Computed values

Q: What does DFT (r2SCAN) give for Au2CaEuGe2 [Imm2]?
A: The N(EF) is 0.35 per eV per atom.

Q: What does r2SCAN+rVV10 give for In10IrS10 [Pbam]?
A: The N(EF) is 0.045 per eV per atom.

Q: What does DFT (r2SCAN) give for AlFe3Y2 [P6_3/mmc]?
A: The N(EF) is 0.66 per eV per atom.

Q: What does DFT (r2SCAN) give for Ca8SnGe2 [C2/m]?
A: The N(EF) is 0.46 per eV per atom.

Task: estimate the r2SCAN+rVV10 result for Au2Se3TeY6 [C2/m].
Answer: N(EF) 0.40 per eV per atom

Q: What does r2SCAN+rVV10 give for BiInS2 [C2/m]?
A: The N(EF) is 0.030 per eV per atom.

Q: What does DFT (r2SCAN) give for HNi2 [P-3m1]?
A: The N(EF) is 1.11 per eV per atom.

Q: What does DFT (r2SCAN) give for BiSb2Zr2 [P4/mbm]?
A: The N(EF) is 0.48 per eV per atom.